Calculated properties

DD-PBE0 on HSE06 geometries predicts that Cr on B's site in BN in F-43m (charge -2, spin 5/2, about Td symmetry, nucleus: B with 4 N at 1.55 to 1.57 Å, 3.61 Å from the atom with the most spin, mean of 6 alike) has an a_iso(¹¹B) of -0.11 MHz, a dipolar hyperfine coupling T of ¹¹B (A∥ = a_iso + 2T) of 0.48 MHz, a boron-11 quadrupole coupling constant (QCC) of -0.25 MHz and a spin density integrated over the atom's Voronoi cell of 0.005 electrons.